{"formula": "orthorhombic HfGeO4", "sg": "No. 47", "xc": "MACE-MPA-0 (machine-learned potential)", "formation enthalpy [eV atom⁻¹]": -2.65}
{"formula": "hexagonal AlB5N6", "sg": "No. 187", "xc": "LDA", "remark": "doubtful: it includes the strain energy of another functional's geometry", "formation enthalpy [eV atom⁻¹]": -1.03}
{"formula": "monoclinic PtNiGeSi", "sg": "No. 6", "xc": "LDA", "formation enthalpy [eV atom⁻¹]": -0.55}
{"formula": "cubic Sr2HfZrO6", "sg": "No. 225", "xc": "PBE", "formation enthalpy [eV atom⁻¹]": -3.28}
{"formula": "Pb2Hg6SeSTe6", "sg": "R3m", "xc": "PBEsol", "formation enthalpy [eV atom⁻¹]": -0.12}
{"formula": "trigonal InBSb2", "sg": "No. 156", "xc": "SCAN", "remark": "doubtful: it includes the strain energy of another functional's geometry", "formation enthalpy [eV atom⁻¹]": 0.41}
{"formula": "tetragonal LuHgAlC2", "sg": "No. 115", "xc": "PET-OMAD-S (machine-learned potential)", "formation enthalpy [eV atom⁻¹]": 0.62}
{"formula": "SnGe3Se3Te", "sg": "Pm", "xc": "rev-vdW-DF2", "formation enthalpy [eV atom⁻¹]": -0.24}
{"formula": "tetragonal TiNb2CN2", "sg": "No. 107", "xc": "PET-OMat-S (machine-learned potential)", "formation enthalpy [eV atom⁻¹]": -1.06}
{"formula": "tetragonal WVGe2Si2", "sg": "No. 99", "xc": "MACE-MPA-0 (machine-learned potential)", "formation enthalpy [eV atom⁻¹]": -0.20}
{"formula": "hexagonal GaVC2", "sg": "No. 186", "xc": "PBEsol", "formation enthalpy [eV atom⁻¹]": 0.41}
{"formula": "cubic Ca3GeAs", "sg": "No. 221", "xc": "PBEsol", "formation enthalpy [eV atom⁻¹]": -0.50}
{"formula": "hexagonal Be3La2Sb4", "sg": "No. 187", "xc": "PBE", "formation enthalpy [eV atom⁻¹]": -0.20}
{"formula": "LiBiCl4", "sg": "C2/m", "xc": "PBE+D4", "formation enthalpy [eV atom⁻¹]": -1.37}
{"formula": "rhombohedral AlGaO3", "sg": "No. 161", "xc": "SevenNet-l3i5 (machine-learned potential)", "formation enthalpy [eV atom⁻¹]": -2.41}
{"formula": "Ga2AlSb3", "sg": "P3m1", "xc": "r2SCAN", "formation enthalpy [eV atom⁻¹]": -0.24}
{"formula": "rhombohedral CdCr3O7", "sg": "No. 148", "xc": "PBE+U", "formation enthalpy [eV atom⁻¹]": -1.87}
{"formula": "tetragonal Ge3HfTi2O9", "sg": "No. 99", "xc": "SevenNet-0 (machine-learned potential)", "formation enthalpy [eV atom⁻¹]": -2.26}
{"formula": "rhombohedral W3Ta3Co7", "sg": "No. 160", "xc": "LAK", "remark": "doubtful: it includes the strain energy of another functional's geometry", "formation enthalpy [eV atom⁻¹]": 0.20}
{"formula": "monoclinic ZnIn4SiN6", "sg": "No. 8", "xc": "optB88-vdW", "formation enthalpy [eV atom⁻¹]": -0.30}
{"formula": "tetragonal MgIn3", "sg": "No. 123", "case": "started as Cmmm", "xc": "PBE", "formation enthalpy [eV atom⁻¹]": -0.04}
{"formula": "tetragonal BaSrZr2O6", "sg": "No. 123", "xc": "PBEsol", "formation enthalpy [eV atom⁻¹]": -3.38}
{"formula": "β-WB", "sg": "No. 63", "measured": "WB (α, tetragonal Bg α-MoB-type, I41/amd): formation enthalpy -63 kJ/mol (298 K)", "xc": "PBE", "remark": "doubtful: it includes the strain energy of another functional's geometry", "formation enthalpy [eV atom⁻¹]": -0.38}
{"formula": "cubic Hf3ZrN4", "sg": "No. 221", "xc": "PBEsol", "formation enthalpy [eV atom⁻¹]": -1.91}